Simulation summary

Formula, Case, Functional, Remark, Change in work function on coating [eV]
clean Mo(110), "ordered monolayer of the carboxylic acid C12H25NO2 (R-COOH → RCOO* + ½ H2, R = 11-aminoundecyl), 4.77 molecules/nm², 1 per cell", r²SCAN+rVV10 on rev-vdW-DF2 geometries, "this kind of calculation missed its lab check; such changes were mostly too negative; a carboxylate has bent over, and binds through its carbon too", -1.73